crystal	space group	system	functional	remark	result
gaseous Zn(NiPr2)	-	name: (diisopropylamido)zinc	G0W0@ωB97X-D3(BJ)//ωB97X-D3(BJ)	not checked against measurements	binding energy of occupied level 19 counted down from the HOMO, degenerate levels counted once 18.3 eV; binding energy of occupied level 20 counted down from the HOMO, degenerate levels counted once 19.3 eV; binding energy of occupied level 21 counted down from the HOMO, degenerate levels counted once 22.2 eV; binding energy of occupied level 22 counted down from the HOMO, degenerate levels counted once 22.8 eV; binding energy of occupied level 23 counted down from the HOMO, degenerate levels counted once 24.8 eV; binding energy of occupied level 24 counted down from the HOMO, degenerate levels counted once 27.1 eV
all-amorphous ZrO2-on-Al2O3 stack	-	Zr atom (bonded to 5 O at 2.01 to 2.19 Å and 1 Al at 3.15 Å; 2.1 Å from the defect's centre; 1.0 Å into the amorphous ZrO2 from the interface) at an O vacancy (charge 0; 0.1 Å into the amorphous Al2O3 from the interface) in a stack	PBEsol ΔSCF on HSE06 geometries	atoms' shifts narrowly missed their lab check; one small model of the interface	Zr 3d chemical shift from the average binding energy in the bulk-like region of the amorphous ZrO2 in the absence of the defect -0.48 eV; initial-state part of ΔEB(Zr 3d) w.r.t. the mean EB of interior sites in amorphous ZrO2 with the defect absent -0.16 eV; final-state term in ΔEB(Zr 3d), taking the interior mean of the defect-free amorphous ZrO2 as zero -0.32 eV
3C-SiC	F-43m	Au_{Si}, 3C polytype, charge -1, spin 1, about C3v symmetry, nucleus: Au with 4 C at 2.11 to 2.14 Å, part of the defect and with the most spin	hybrid DFT (HSE06)	transition-metal guests' couplings missed their lab check; the ground state is unsure; the orbital term is left out, and may be large	¹⁹⁷Au Fermi contact term a_iso -67.2 MHz; dipolar part T of the ¹⁹⁷Au hyperfine coupling (A∥ = a_iso + 2T) -10.9 MHz
amorphous ternary oxide containing indium and zinc in a mole ratio of 1 to 1	-	In atom (bonded to 5 O; to 4 O without the defect; 2.60 Å from the defect) at interstitial H (charge +1; as a hydroxyl; nearest metals Zn at 2.5 Å, In at 2.6 Å, In at 2.6 Å, In at 2.7 Å and In at 3.1 Å)	DFT (r2SCAN)	not checked against measurements; a learned potential made the glass; includes a lasting rearrangement of the glass; without the cell's charged background, about 0.2 eV higher per unit of positive charge; with the core hole its sign may differ	initial-state In 1s binding energy relative to the average for indium in the defect-free film 0.31 eV; In 1s binding energy shift in the initial-state approximation, relative to the same atom without the defect -0.17 eV
a-InGaZnO4 at a low density of 5.24 g/cm³	-	Zn atom (with a share of the trapped electrons; neighbours O at 2.05, 2.05 and 2.08 Å; nearest metal Ga at 2.59 Å; 1.52 Å from the defect) at an O vacancy with one H 2.4 Å away (charge -1; as H on metal; the missing O was bonded to 1 Ga and 2 Zn; the metals nearest to the vacant site are Zn at 1.5 Å, Ga at 1.6 Å, Zn at 1.6 Å, Zn at 3.5 Å and Ga at 3.6 Å)	DFT (r2SCAN)	such values missed their lab check; a learned potential made the glass; metals trap two of the electrons, and in HSE06 such forms are almost never as stable as charge +1	nuclear quadrupole coupling constant C_Q of ⁶⁷Zn -17.1 MHz; electric field gradient asymmetry parameter 0.20
Br-terminated Si(100)-(2×1) (one Br per dimer atom)	-	one impact of a neutral 75 eV Ar atom, vertical incidence, aimed 0.1 Å from the highest Si, line passing 0.77 Å from an Br at z = +2.1 Å and 0.10 Å from an Si at z = 0 (z up from the top), slab 0 K	r2SCAN molecular dynamics	not checked against measurements; the total energy wasn't well conserved; one trajectory, not a mean	outgoing kinetic energy of the scattered argon projectile 3.51 eV; final-to-initial energy ratio of scattered Ar 4.7 %; kinetic energy of the Br ejected from the front 7.74 eV; kinetic energy of the SiBr ejected from the front 1.14 eV; rotational and vibrational kinetic energy of the SiBr ejected from the front (as it comes clear) 1.06 eV
Cp adsorbed on Ni-terminated δ-Ni2Si(100) (axes b < a < c) precovered with 15.3 Si per nm²	-	A = 1.05 nm²	optB88-vdW//rev-vdW-DF2	the same calculation in rev-vdW-DF2 missed its lab check on clean surfaces	E_f (vs. CH4(g), H2(g)) 5.02 eV; weakening of adsorption relative to the clean surface (positive if weaker) 0.47 eV
solid Ag3(C5ClF6N2)3 (C5ClF6N2 has SMILES FC(F)(F)c1n[n-]c(C(F)(F)F)c1Cl)	-	molecular crystal, space group Pbca, 8 formula units per primitive cell, an ordered model of a disordered crystal	rev-vdW-DF2	-	Ag-N bond length (avg.) 2.089 angstrom; minimum intermolecular F–C distance 2.98 angstrom; minimum intermolecular Cl–F distance 3.04 angstrom; minimum intermolecular F–N distance 2.94 angstrom; minimum intermolecular Ag–F distance 3.01 angstrom
low-cristobalite SiO2(101) carrying 4.9 single silanol (≡Si–OH) sites per nm²	-	etch step (*O)3Si(NH2) + HCl(g) → (*O)3SiCl + NH3(g) (HCl replacing NH2), in-plane cell area of 1.63 nm²	HSE06-D3(BJ)//r2SCAN+rVV10 with a ωB97M-V cluster correction	r2SCAN+rVV10 missed its lab check on barriers; a higher saddle may lie on the way; the saddle covers only a later part of the step	E_act (adsorbed reactants → TS) 0.66 eV
SnS-structured monolayer SnSiSSe with Si and Se uppermost and Sn and S lowermost	-	in a form with the cell's two metals shifted opposite ways, on the polar form's lattice	r2SCAN+rVV10	not checked against measurements; the gap closes away from the polar form, so it's sensitive to the k-mesh	relative energy (polar phase set to zero) 234.24 meV per 4-atom cell
substitutional Si on the Ni sublattice at the NiAl(110)/bcc Ta(110) coincidence interface	-	on the most compressed Ni site, 1 solute/0.70 nm², 2:3 surface cells, twisted by 0°, Ta strained by 0.1% and 0.1% in plane	DFT (r2SCAN)	not checked against measurements; an idealized interface, with no sites tried inside the Ta; a lower, rearranged form isn't counted	segregation energy relative to a substitutional site in bulk NiAl (negative = favorable segregation) 0.02 eV
a-InGaZnO (In:Ga:Zn = 3:1:1)	-	O atom (bonded to 2 In and 1 Zn; 2.91 Å from the defect) at an O vacancy (charge 0; the missing O was bonded to 3 In; nearest metals In at 1.7 Å, In at 1.9 Å, In at 2.0 Å, In at 3.6 Å and Zn at 3.7 Å)	DFT (r2SCAN)	such values missed their lab check; a learned potential made the glass	¹⁷O NMR quadrupolar coupling parameter C_Q -4.99 MHz; electric field gradient asymmetry parameter 0.89